Simulation summary

The (110) surface of K2MnH6 (Fm-3m) (5.7 Å film) was studied in r2SCAN, where its electron affinity equals 2.36 eV.
Mg substituting for Ti in Ti2GaC MAX phase (P63/mmc) (1 in 16) was studied in SOGGA, where its substitution energy equals 2.64 eV.
Na2CuAs (Cmcm) was studied in r2SCAN, where its bulk modulus equals 34 GPa.
Within r²SCAN+rVV10, Hf at the Sc position (HfSc) in MgSc2Co (P4/mmm) (1 in 16) (remark: doubtful: it includes the strain energy of another functional's geometry) is found to have a substitution energy of 0.33 eV.
Zn4SnSiGe2P8 (Cm) was studied in PBEsol, where its formation energy equals -0.14 eV per atom.
Within OFR2, a neutral O interstitial (O_i) in ordered Sc0.25Al0.75N (Amm2) (64-atom cell, from the pure elements) (remark: doubtful: it includes the strain energy of another functional's geometry) is found to have a formation energy of 0.01 eV.
The (10-10) surface of YbFe2 (P63/mmc) (8.6 Å film) was studied in PET-OMat-S (machine-learned potential), where its surface energy equals 1.31 J/m².
The (100) surface of Sr2Ti2As2OF2 (I4/mmm) (8.0 Å film) was studied in r2SCAN, where its electron affinity equals 2.46 eV.
Neutral Ti on the Rh site (TiRh) in TiRh2Si (I4/mmm) (32-atom cell) was studied in PBEsol, where its density of states within about 0.4 eV of the Fermi level equals 0.499 states/eV per atom.
The (010) surface of Pd5Se (C2/m) (6.5 Å film) was studied in vdW-DF2 (remark: doubtful: it includes the strain energy of another functional's geometry), where its surface energy equals 0.63 J/m².
Within PBEsol, C at the N position (CN) (next to 2 Al, 3 In and 1 Sc) in ordered Sc0.25In0.5Al0.25N (P2/m) (1 in 16) (remark: doubtful) is found to have a net spin moment of the cell of 0.285 μB and a largest spin moment on one atom of 0.068 μB.
Within r2SCAN, Sn at the Si position (SnSi) (site 3 of 5) in Ge2Si5 (C2/m) (1 in 30) is found to have a calculated widest gap near the Fermi level of 0.716 eV and a calculated gap between filled and empty levels of 0.716 eV.
Within HSE06, a neutral missing Cl atom (VCl) in CsMnBiCl6 (P312) (27-atom cell) (remark: doubtful: the run may have ended in a false, metastable or unconverged electronic or spin state) is found to have a calculated widest gap near the Fermi level of 1.877 eV, a calculated gap between filled and empty levels of 1.877 eV and a net spin moment of the cell of 16 μB.
The (10-10) surface of Mg3IrCu2 (P-3m1) (7.6 Å film) was studied in rev-vdW-DF2 (remark: doubtful), where its density of states within about 0.2 eV of the Fermi level equals 0.346 states/eV per atom.
ordered Hf0.5Ti0.5Cr3C2N2 (P-1) was studied in SevenNet-l3i5 (machine-learned potential), where its volume equals 9.5 Å³ per atom.
Mo at the W position (MoW) (next to 6 S) in NbW3S6Se2 (Imm2) (1 in 6) was studied in rVV10, where its substitution energy equals -0.22 eV.
Nb at the Si position (NbSi) in cubic perovskite strontium metasilicate (25% Nb) was studied in PBEsol+DMFT, where its largest lasting moment of a d shell in the paramagnet equals 0.890 μB and its largest instantaneous moment of a d shell equals 1.502 μB.
Within r2SCAN, the (100) surface of Co2Cu5 (C2/m) (8.2 Å film) is found to have a surface energy of 1.96 J/m².
ordered Sn0.5Ge0.5S0.25Te0.75 (R3m) was studied in DD-PBE0, where its calculated widest gap near the Fermi level equals 0.546 eV and its calculated gap between filled and empty levels equals 0.546 eV.
Within PBEsol, Sc at the Cu position (ScCu) (site 2 of 2) in enargite-type Cu3SbS4 (1 in 12) is found to have a density of states within about 0.4 eV of the Fermi level of 0.382 states/eV per atom.
Within PBEsol, CaSnHgO2Cl2 (Cm) is found to have a volume of 19.8 Å³ per atom.
Within PET-MAD-S 1.6 (machine-learned potential), Pd5Ag4 (I4/mmm) is found to have a volume of 15.9 Å³ per atom.
The (11-20) surface of Cr2InCl6 (P-31m) (12.4 Å film) was studied in r2SCAN, where its electron affinity equals 5.63 eV.
Pt substituting for Bi in Ba2BiTaO6 (R-3) (1 in 4) was studied in r2SCAN, where its lattice constant a equals 6.018 Å, its lattice constant c equals 14.62 Å, its mean distance from the doped site to its 6 nearest neighbours equals 2.206 Å and its change in volume per atom equals -3.110 %.